GGA-PBEsol predicts that TaRhNiCu (I$\bar{4}$m2) has a lowest zone-center optical phonon frequency (negative if imaginary) of 148.5 cm-1.
r²SCAN predicts that In$_2$GaAsSb$_2$ (P$\bar{4}$m2) has a lowest zone-center optical phonon frequency (negative if imaginary) of 34.56 cm-1.
GGA-PBEsol gives ordered Pt$_4$PdZn$_{0.5}$Hg$_{0.5}$ (I4/mmm) a lowest zone-center optical phonon frequency (negative if imaginary) of 46.01 cm-1.
GGA-PBEsol predicts that ordered Ba$_{1.5}$Sr$_{0.5}$GeTe$_4$ (Pm) has a lowest zone-center optical phonon frequency (negative if imaginary) of -34.39 cm-1.